DFT results

[transition-state theory on HSE06-D3(BJ)//r2SCAN+rVV10] amorphous HfO2 surface with an OH density of 6.7 nm⁻², reaction O-H* + Hf(NO3)4 → O-Hf(NO3)3* + HNO3 at a full inhibitor layer of bis(dimethylamino)dimethylsilane (bound by SiMe2(NMe2)2 + H* → SiC4H12N* + C2H7N; 1.7 per nm²), 1.19 nm² cell, gas at 10 Pa (remark: not checked against measurements; an unconfirmed saddle; one patch of a glass that a learned potential made; with estimated vibrations): log10 of the net rate per site in s⁻¹ at 150 °C, ignoring competing reactions = 4.0, log10 of the net rate per site in s⁻¹ at 250 °C, ignoring competing reactions = 3.2, log10 of the net rate per site in s⁻¹ at 350 °C, ignoring competing reactions = 2.2